Computed values

According to DFT-PBEsol, Hf3GeO8 (space group Immm, no. 71) has an average distance between Hf and its 6 nearest neighbours of 2.070 Å.